Q: What does harmonic transition-state theory on rev-vdW-DF2 give for BHOC(CH3)(CHC(CH3)(O))(ads) → BOC(CH3)(CHC(CH3)(O))(ads) + H(ads) on Ir(111) (remark: this method missed its lab check on barriers; no saddle, as the path falls straight to the products)?
A: The base-10 logarithm of the forward reaction rate constant in s⁻¹ at 200 °C is 11.9, the base-10 logarithm of the forward reaction rate constant in s⁻¹ at 300 °C is 12.0, the base-10 logarithm of the forward reaction rate constant in s⁻¹ at 400 °C is 12.0 and the 300 °C reverse rate constant per site at unit coverages, log10(k/s⁻¹) is 5.5.